DFT results

| formula | space group | case | functional | remark | result |
|---|---|---|---|---|---|
| V2Si2O7 | C2/m | In substituting for Si, 1 in 6 | GGA-PBEsol | - | substitution energy E_sub 3.84 eV |
| 1T-Li2NiO2 | - | (0001)-oriented surface, 4.9 Å film | HSE06 hybrid DFT | - | mean distance to the closest neighbouring atom 1.931 angstrom; slab thickness between the outermost nuclei 3.551 angstrom; shortest interatomic contact 1.879 angstrom |
| NiCu3Al3 | R3m | (11-20)-oriented surface, 4.0 Å film | r2SCAN meta-GGA | - | mean distance to the closest neighbouring atom 2.449 angstrom; slab thickness between the outermost nuclei 2.870 angstrom; shortest interatomic contact 2.379 angstrom |
| ZnInAsSe | R3m | (11-20)-oriented surface, 4.2 Å film | HISS | - | calculated bandgap energy 2.95 eV |
| Li3UO4 | I4/mmm | (100)-oriented surface, 6.7 Å film | PBEsol+U | - | highest spin moment of any atom 0.835 μ_B |
| FrCrN2 | Fd-3m | Ta_{Cr} defect, 1 in 8 | r2SCAN meta-GGA | doubtful | substitution energy E_sub -1.72 eV |
| La9In3C2 | P-3m1 | neutral In_{i} defect, 28-atom cell, from the pure elements | r2SCAN+SOC | doubtful: it includes the strain energy of another functional's geometry | ΔEf 1.03 eV |
| ScHf3Te8 | C2/m | sheet, 1 layer | HSE06+D3(BJ) | doubtful | WF 5.65 eV |
| RbLaS2 | R-3m | (11-20)-oriented surface, 8.5 Å film | GGA-PBEsol | - | specific surface energy 0.63 J/m² |
| Cu4Mo3WO14 | P1 | - | GGA-PBEsol | doubtful: the cell isn't fully relaxed | formation enthalpy -1.56 eV atom⁻¹ |
| Pt2In3 | P-3m1 | Cr_{In} defect (6-fold site), 1 in 18 | v2-sregTM | - | average DOS within approximately ±0.4 eV of the Fermi level 0.292 states/eV per atom; degree of spin polarisation around EF 15.03 %; net spin magnetization integrated over the cell 4.018 μ_B; highest spin moment of any atom 3.558 μ_B |
| LaCe3Pt16In4 | P-43m | - | MACE-MPA-0 (machine-learned potential) | - | formation enthalpy -0.83 eV atom⁻¹ |
| Sc5RuPd4 | P4/mmm | (110)-oriented surface, 4.6 Å film | r2SCAN meta-GGA | - | specific surface energy 1.42 J/m² |
| CsKZn2As2 | P-3m1 | (11-20)-oriented surface, 8.4 Å film | HSE06 hybrid DFT | - | mean distance to the closest neighbouring atom 2.704 angstrom; slab thickness between the outermost nuclei 7.759 angstrom; shortest interatomic contact 2.298 angstrom |
| Magnéli phase Ti6O11 | P-1 | N_{O} defect (site 3 of 11), 1 in 22 | r2SCAN meta-GGA | - | average DOS within approximately ±0.4 eV of the Fermi level 0.398 states/eV per atom; degree of spin polarisation around EF 41.45 %; net spin magnetization integrated over the cell 2.966 μ_B; highest spin moment of any atom 0.412 μ_B |
| L12 VIr3 | - | Zr_{V} defect, 25% Zr | BEEF-vdW | - | average DOS within approximately ±0.4 eV of the Fermi level 0.621 states/eV per atom |
| Zn6S2Se3Te | Cm | Sb substituting for Se (site 2 of 3), 1 in 9 | HSE06 hybrid DFT | doubtful: it includes the strain energy of another functional's geometry | substitution energy E_sub 2.98 eV |
| Co2CuAgAl4 | C222 | - | GGA-PBEsol | - | average DOS within approximately ±0.4 eV of the Fermi level 0.171 states/eV per atom; Voigt–Reuss–Hill shear modulus 78.94 GPa; Young's modulus (Voigt–Reuss–Hill average) 202.2 GPa; highest Γ-point phonon frequency of the simulation cell 482.0 1/cm; ΔH_mix relative to CoCuAl2 (Cmme) and CoAgAl2 (Cmme) 9.987 meV per atom; ν (Hill average) 0.281 |
| BaIrGa6 | P4/mmm | neutral Ga-on-Ir antisite, 32-atom cell | vdW-DF-C09 | - | average DOS within approximately ±0.4 eV of the Fermi level 0.344 states/eV per atom |
| Pt11In5 | P2/m | neutral Pt vacancy (site 3 of 7), 32-atom cell, Pt-rich | SOGGA11 | doubtful: it includes the strain energy of another functional's geometry | ΔEf 0.99 eV |
| Mg3Y3CuZnAl | P-6 | La_{Y} defect, 1 in 9 | GGA-PBEsol | - | average DOS within approximately ±0.4 eV of the Fermi level 0.773 states/eV per atom |
| Ge2Si3C3 | Pm | In_{Ge} defect (site 2 of 2), 1 in 8 | HISS | - | average DOS within approximately ±0.4 eV of the Fermi level 0.100 states/eV per atom |
| A15 Nb3Au | - | Y_{Nb} defect, 1 in 24 | r2SCAN+SOC | - | average DOS within approximately ±0.4 eV of the Fermi level 1.060 states/eV per atom |
| YRuAl11 | P-1 | neutral Y_{Al} defect (next to 10 Al), 26-atom cell | GGA-PBEsol | - | average DOS within approximately ±0.4 eV of the Fermi level 0.434 states/eV per atom |
| TiRuGe | Pnma | As_{Ge} defect, 1 in 8 | r2SCAN meta-GGA | - | substitution energy E_sub -0.51 eV |
| NiPt3Si8 | Pm-3m | - | GGA-PBEsol | - | average volume per atom 15.2 Å3/atom |
| Fe5Co3Pd2 | P4/mmm | (101)-oriented surface, 5.4 Å film | GGA-PBEsol | - | mean distance to the closest neighbouring atom 2.396 angstrom; slab thickness between the outermost nuclei 5.174 angstrom; shortest interatomic contact 2.328 angstrom |
| AgCuAl4 | P3m1 | neutral Ag-on-Al antisite (site 4 of 4), 24-atom cell, from the pure elements | r2SCAN meta-GGA | - | ΔEf 0.24 eV |
| AuNiBi | F-43m | Ag_{Ni} defect, 1 in 8 | BLYP | - | average DOS within approximately ±0.4 eV of the Fermi level 0.491 states/eV per atom |
| La3Pd2CuIn3 | P-62m | (10-10)-oriented surface, 19.7 Å film | r2SCAN+SOC | - | average DOS within approximately ±0.2 eV of the Fermi level 0.680 states/eV per atom |
| La2ScAlO6 | R3 | neutral Al interstitial, 30-atom cell, from the pure elements | MACE-MPA-0 (machine-learned potential) | - | ΔEf 1.85 eV |
| lanthanum orthotantalate | P2/c | - | MS1 | - | formation enthalpy -3.36 eV atom⁻¹ |